PBEsol run on Ru1 Si1 Ta1 (Pnma, orthorhombic), neutral V(Ta), 24-atom host supercell finished: density of states within about 0.4 eV of the Fermi energy = 0.638 states/eV per atom
LDA run on Ca1 Mg5 P4 (P-3m1, trigonal), (11-20) slab, d_slab = 8.4 Å finished: ionisation energy = 4.59 eV
SevenNet-l3i5 (machine-learned potential) run on Al3 Co1 Ir1 Ni1 (Amm2, orthorhombic) finished: mean atomic volume = 12.6 Å³ per atom
MS-PBEl run on Rh3 Ti1 (Pm-3m, cubic), (111) slab, d_slab = 11.0 Å finished: density of states within about 0.2 eV of the Fermi energy = 0.911 states/eV per atom